Simulation summary

crystal, symmetry, system, functional, remark, result, experiment
Hf3NbS8, "P2/m, monoclinic", "neutral Nb_Hf (site 1 of 3), supercell of 24 atoms", r2SCAN+rVV10, -, DOS near EF (about ±0.4 eV) 0.349 states/eV per atom, -
titania(B), "C2/m, monoclinic", "(001) facet, 12.7 Å thick film", LDA, -, electron affinity χ 4.51 eV, TiO2 (phase not stated): electron affinity 4 eV
TaWS4, "Cm, monoclinic", "free-standing 2D crystal, 3L", PBE+D3(BJ), -, DOS near EF (about ±0.2 eV) 0.411 states/eV per atom, -
KSbS2, C2/c, -, r2SCAN, -, volume 29.9 Å³/atom, -
NbS2 (niobium disulphide), "P63/mmc, hexagonal", "neutral N_i, 24-atom simulation cell, Nb-rich chemical potentials", rev-vdW-DF2, doubtful: it includes the strain energy of another functional's geometry, formation energy 1.55 eV, -
In6PAs5, Cm, "neutral As vacancy (site 5 of 5), 36-atom cell", r2SCAN, -, mean outward relaxation of the nearest neighbours around the defect -0.226 Å; largest atomic shift in the host crystal 0.725 Å, -
LuN, Fm-3m, "(001) surface, 14.1 Å film", PBEsol, -, electron affinity χ 3.33 eV, -
In5AlP6, "P3m1, trigonal", "neutral Va_P (site 1 of 6), supercell of 36 atoms", PBE, -, mean outward relaxation of the nearest neighbours around the defect -0.270 Å; largest atomic shift in the host crystal 0.297 Å, -
L12 Fe3Pd, -, "(111) facet, 4.3 Å thick film", PBE, -, specific surface energy 1.82 J/m2, -
ScInGa2O6, "P-3m1, trigonal", -, SevenNet-l3i5 (machine-learned potential), -, elastic stiffness c44 93.06 GPa, -
Y4Bi2NbSbO14, "C2/m, monoclinic", -, SevenNet-l3i5+D3(BJ) (machine-learned potential), doubtful: the cell and its end members may not have kept one structure, excess enthalpy over a mechanical mixture of Imma Y2BiSbO7 and Imma Y2BiNbO7 -0.252 meV per atom, -
ordered Sn0.5Si0.5O2, "Pnc2, orthorhombic", -, rigid-ion Morse (force field), -, elastic-constant Debye temperature TD 661.6 K, -